DFT results

With rev-vdW-DF2, we obtain for the band of the Ta-O stretch of OH bonded to Ta (one mode per cell) at the reacting site after the step Ta-O-H* + HfCl4 → Ta-O-HfCl3* + HCl (earlier: TaCl5 binds at O-H and loses Cl as HCl, then H2O replaces the grafted group's Cl with OH, releasing HCl (four times)) on α-cristobalite SiO2(101) with 4.9 single silanols per nm² (1.6 nm² cell) (remark: not checked against measurements; the product may have lower forms; less sure, as it couples to atoms that were held) an IR intensity per cell with the field normal to the surface of 46 km/mol.